formula  symmetry  functional  result
Ta2S5 (tantalum sulfide)  No. 10  RPBE  electronic DOS in a window of about ±0.2 eV centered on the Fermi energy 0.556 states/eV per atom
InGa2BN4  No. 156  LDA  computed E_g (direct) 1.044 eV